DFT results

crystal, system, theory, remark, result
"slab model of the tetragonal ZrO2 (101) surface (P42/nmc, free-standing, 6 cation layers)", "indices referred to a 3.6 × 3.6 × 5.2 Å cell, clean surfaces, 2 Al substituting for Zr and 1 O vacancy per 45 Å² surface cell, dopants in the second cation layer from the surface", r2SCAN+rVV10, not checked against measurements, mean effective co-ordination number of aluminum 5.15; average nearest-neighbor bond length of Al 1.878 Å; average net Bader charge per Al atom 2.51 e; Al–Al NN distance 3.00 Å; shortest Al–V_O distance 2.53 Å; avg. bond-vector change (far from dopants) 0.04 Å
"free-standing HfO2 slab (parent phase: monoclinic P21/c, orientation: (001), cation layers: 6)", "2×1 cell, bare, doped with 1 Al for Hf and 1 interstitial H per 53 Å² cell, dopants in the second cation layer", r2SCAN+rVV10, not checked against measurements, mean effective co-ordination number of aluminum 5.8; average nearest-neighbor bond length of Al 1.945 Å; average net Bader charge per Al atom 2.52 e; minimum separation d_min between aluminum and hydrogen atoms 2.42 Å; avg. bond-vector change (far from dopants) 0.01 Å